DFT results

ilmenite-type AsLiO₃ (R-3, #148), nitrogen-on-oxygen substitution (NO), 1 in every 24 substituted by PBE+D4 (remark: doubtful: it includes the strain energy of another functional's geometry) -> ΔE_sub 4.3 eV
SiSSe (P3m1), sheet, 1 layer by optB88-vdW -> cleavage energy E_cl 0.4 J/m^2
GaIn₅P₆ (P3m1, #156) by GGA-PBE -> modulus of rigidity (Hill average) 33.16 GPa, Hill-averaged Young's modulus 84.29 GPa, c11 110.8 GPa, c12 38.84 GPa
AgSe₂Tl (R3m, #160) by GGA-PBEsol -> density of states N(E) averaged over approximately E_F ± 0.2 eV 0.283 states/eV per atom, average Fermi velocity 3.342 10⁵ m/s
NbW (Cmme, #67) by GGA-PBEsol -> density of states N(E) averaged over approximately E_F ± 0.2 eV 0.643 states/eV per atom
AlAsW(110) (I4mm, #107), film 11.6 angstroms in thickness by GGA-PBEsol -> density of states N(E) averaged over approximately E_F ± 0.2 eV 0.599 states/eV per atom
ClY (R-3m, #166), two-dimensional (2D) nanosheet, 3-layer-thick film by LDA (VWN) -> density of states N(E) averaged over approximately E_F ± 0.2 eV 1.561 states/eV per atom
Ag₂BrCl(11-20) (R-3m, #166), film 6.1 angstroms in thickness by GGA-PBE -> computed minimum direct band gap 0.817 eV
MgZn5Te6 (P1), As substituting for Te (site 6 of 6), 1 in 12 by SevenNet-0 (machine-learned potential) -> ΔE_sub 1.0 eV
CoMnNi₂(110) (F-43m, #216), film 7.9 angstroms in thickness by MACE-MPA-0 (machine-learned potential) -> surface energy γ 1.8 J/m^2
AlN, (110) surface slab, ~11 Å thick, outermost Al replaced by B by PW91 -> CBM depth below vacuum 5.2 eV
C₂HfZr(10-10) (R-3m, #166), film 5.7 angstroms in thickness by GGA-PBE -> density of states N(E) averaged over approximately E_F ± 0.2 eV 0.621 states/eV per atom
CdSSeZn (P3m1, #156) by GGA-PBE -> incompressibility 52 GPa
SSeZn₂ (R3m, #160), neutral zinc-on-sulfur antisite (ZnS), 28-site supercell by GGA-PBE -> mean radial displacement of the defect's first coordination shell (positive outward) 0.144 Å, largest displacement of a host atom 0.233 Å
B2 ScRh (Pm-3m), neutral Rh vacancy, 32-atom cell, Rh-rich by LDA (remark: doubtful: it includes the strain energy of another functional's geometry) -> ΔE_f 2.5 eV
C₅Ge₅SiSn (Pm, #6) by r²SCAN (remark: doubtful: the cell and its end members may not have kept one structure) -> energy relative to the composition-weighted average of Ge₅Si₂C₅ and Ge₅Sn₂C₅ in their Pm forms 108.2 meV atom⁻¹